Calculated properties

Crystal & Symmetry & Functional & Result \\
\hline
Ba$_7$Hf$_4$O$_{13}$ & I4/mmm & r²SCAN & calculated bandgap energy 0.0 eV \\
Ba$_2$LuZrHO$_5$ & Pmma & r²SCAN+U ΔSCF, scaled to measurement & estimated lowest 4f→5d absorption energy of Ce³⁺ 1.87 eV \\